Simulation summary

AgAlF5 (No. 15) by r²SCAN → density 4.35 g cm⁻³, E_hull (compound itself excluded from the hull) 44 meV per atom, cohesive energy Ec 4.27 eV per atom
Ni2C (No. 65) by r²SCAN → density 7.68 g cm⁻³, E_hull (compound itself excluded from the hull) 358 meV per atom, cohesive energy Ec 5.28 eV per atom, N(EF) 0.36 per eV per atom
PdTiO2 (No. 11) by r²SCAN+U → density 6.21 g cm⁻³, E_hull (compound itself excluded from the hull) 72 meV per atom, N(EF) 0.35 per eV per atom
MnAl (P42/mmc) by r²SCAN → density 4.93 g cm⁻³, E_hull (compound itself excluded from the hull) 50 meV per atom, cohesive energy Ec 3.68 eV per atom, N(EF) 0.47 per eV per atom; vs measured: MnAl (τ (L1_0), P4/mmm): density = 5.2 g/cm³
Sr3HfO5 (P4/mmm) by r²SCAN → density 5.95 g cm⁻³, cohesive energy Ec 6.17 eV per atom
Sr3FeN3 (No. 14) by r²SCAN → density 4.73 g cm⁻³, cohesive energy Ec 4.23 eV per atom
La2Rh3C2 (No. 8) by r²SCAN → density 8.06 g cm⁻³, E_hull (compound itself excluded from the hull) 146 meV per atom, cohesive energy Ec 6.05 eV per atom, N(EF) 0.74 per eV per atom
Y16O23 (No. 1), spin polarization neglected by r²SCAN → density 4.97 g cm⁻³, cohesive energy Ec 7.16 eV per atom